## Nb2Ga7C (R-3m), wavelength: 532, thickness: 10
DFT-PBEsol results
plasma energy (minimum over polarisation directions): 3.40 eV
reflectance R at λ = 532 nm: 82 %
−ε1/ε2 at 532 nm: 1.38
lightness index L*: 93
a*: 0.00
CIELAB b*: 4

## La3Th (Pm-3m)
r2SCAN+rVV10 results
density: 7.94 g/cm3
formation energy with respect to competing phases: 56 meV atom⁻¹
E_coh per atom: 4.71 eV/atom
DOS(EF): 1.81 per eV per atom

## potassium vanadium antimonide (P6/mmm), compare: mixture
DFT (LDA) results
LDA equilibrium volume: 24.21 Å³/atom
E_form calculated within the LDA: -0.245 eV/atom
maximum local magnetic moment (LDA): 0.00 μ_B

## K4AuIn12Bi10 (I-43m)
r2SCAN+rVV10 results
formation energy from the elements: -0.17 eV/atom

## LiHoCu2Cl6 (Pmn2_1)
r2SCAN, of the electrons alone, at long wavelengths results
n: 1.814
birefringence: 0.132

## Y2Se (P-3m1)
DFT-r2SCAN results
maximum on-site magnetic moment: 0.24 μ_B
magnetization: 0.00 T
magnitude of the spin polarization at the Fermi level: 0.0 %
FM stabilisation energy against the most favourable competing order: -16 meV per magnetic atom

## IrSCl (Pmmn)
r2SCAN+rVV10 results
hole effective mass in the heaviest direction: 1.72 m_e
VB1–VB2 splitting at the VBM: 0.98 eV
minimum CB to CB+1 separation ΔE_min around the CBM: 0.05 eV
minimum energy spacing between the highest and second-highest valence bands near the band edge: 0.76 eV
conduction-band effective mass in the lightest intralayer direction: 0.07 m_e
in-plane electron mass anisotropy m*_max/m*_min: 36.2

## BaGe2Te2F2 (R3m)
r2SCAN+rVV10 results
formation energy from the elements: -1.71 eV/atom

## CaGaSi (P-6m2)
DFT-r2SCAN results
α_sol (flat surface): 54 %
−ε1/ε2 at 555 nm: 0.00
reflectance R at λ = 555 nm: 35 %
luminous transmittance in daylight (10 nm film): 43 %
variation of reflectance R with polarisation at 555 nm: 20 points
principal plasma energy ratio ħω_p,mid/ħω_p,max: 1

## Cs2CaF4 (I4/mmm)
DFT-r2SCAN results
density: 4.23 g/cm3
formation energy with respect to competing phases: -2 meV atom⁻¹
E_coh per atom: 4.49 eV/atom

## paratellurite (tellurium(IV) oxide)
G0W0@r2SCAN (with r2SCAN's spin-orbit coupling added) results
calculated spin-orbit-corrected G0W0 minimum direct gap: 4.58 eV
calculated difference between the direct and fundamental band gaps (G0W0+SOC): 0.09 eV

## rock-salt holmium monoantimonide
PBEsol, Reuss's bound at 300 K results
Reuss-averaged bulk modulus at 300 K (PBEsol): 65 GPa